Calculated properties

- vanadium sesquisulfide (V2S3) in R-3c, (11-20) slab, 8.4 Å film: r2SCAN magnetic moment per atom 0.80 μB per atom
- Ba2Zn2AsSbF2 in P4mm, neutral Zn vacancy, 32-atom cell, from the pure elements: r2SCAN (remark: doubtful) E_form 1.29 eV
- Nb3TeCl7, neutral Cl monovacancy (VCl) (site 2 of 3) in a sheet, 33-atom cell: LDA E_vac − EF 4.86 eV
- Ca2Pt4Zn3Ga in P-4m2, neutral Ca interstitial, 30-atom cell: r2SCAN density of electronic states g(E) within roughly 0.4 eV on either side of the Fermi level 0.331 states/eV per atom
- Sr3MgIn2 in P4/mmm, (110) surface, 8.6 Å film: vdW-DF-cx density of electronic states g(E) within roughly 0.2 eV on either side of the Fermi level 0.951 states/eV per atom
- In4Ni2Mg in R-3m: r2SCAN+SOC density of electronic states g(E) within roughly 0.4 eV on either side of the Fermi level 0.466 states/eV per atom
- NaFeGe2O6 in C2/c, neutral O vacancy (2-fold site), 40-atom cell: r2SCAN+rVV10 (remark: not the ground state) total magnetization of the cell 20 μB, largest local magnetic moment (spin contribution) 4.050 μB
- HfZrBiSb in P-3m1, (11-20) surface, 6.2 Å film: PBEsol density of electronic states g(E) within roughly 0.2 eV on either side of the Fermi level 0.587 states/eV per atom
- GaAl3Fe6Re6 in Fmm2: r2SCAN crystallographic density Dx 12.35 g cm⁻³, avg. NN distance rNN 2.584 Å, cell length a 6.248 Å, cell parameter along the b axis 8.266 Å, lattice constant c 16.70 Å, average distance d_avg from Ga to the 14 nearest atoms 2.773 Å
- CuKH2 in I-42d, substitutional Mg impurity at the Cu site (MgCu), 1 in 8: MS1 calculated largest Eg near the Fermi energy 2.083 eV, calculated HOMO-LUMO gap 0.000 eV
- Al8N4AsP3 in Cm: PBEsol calculated band gap Eg 0.00 eV
- Al5W in P6322, substitutional La impurity at the W site (LaW), 1 in 8: OFR2 density of electronic states g(E) within roughly 0.4 eV on either side of the Fermi level 0.307 states/eV per atom
- Fe2TeSeS2 in Pm: PET-OMat-S (machine-learned potential) energy of mixing ΔE_mix (reference states: FeSeS and FeTeS, both in space group P2/m) 13.16 meV atom⁻¹
- TaVRuAl in F-43m: PET-OMat-S (machine-learned potential) longitudinal wave velocity of the polycrystalline aggregate 5.694 km/s, aggregate shear-wave velocity VS 3.105 km/s, θD from elastic constants 416.1 K
- Zn10YCa in Pmmm, substitutional Li impurity at the Zn site (LiZn) (site 2 of 5), 1 in 20: LDA (remark: doubtful: it includes the strain energy of another functional's geometry) substitutional energy 0.13 eV
- Ir3TeS in R3: PET-OMAD-S (machine-learned potential) volume 17.7 Å3/atom